r2SCAN on r2SCAN+rVV10 geometries gives a Cl atom (bonded to B, and to 2 Hf of the surface; one of 2 alike) of intact adsorbed BCl3 on bare m-HfO2(001) surface (coverage 0.95 per nm²) (remark: the surface is metastable, as it has a lower form; at best metastable, as a reacted form is lower; a bond of the surface opens) a ground-state q_Bader(Cl) of -0.67 e, a net Bader charge of the core-ionized chlorine atom, core-hole charge included of 0.01 e, a core-hole-induced increase in the adsorbate's Bader electron count (overestimates CT) of 0.22 and a CLS_max − CLS_min for Cl 2p3/2 over like atoms (initial state) of 0.24 eV.